amorphous Al2O3 film on amorphous InGaZnO4, O vacancy with added H and F (charge +2; 0.6 Å into the amorphous InGaZnO4 from the interface; nearest its centre are F at 1.1 Å, Al at 1.8 Å and H at 2.1 Å) in a stack; PBEsol on HSE06 geometries (remark: atoms' shifts narrowly missed their lab check; one small model of the interface; includes a wider rearrangement of the stack; an unsure alignment); defect-induced initial-state In 3d core-level shift for one atom 4.5 Å from the defect center: 0.25 eV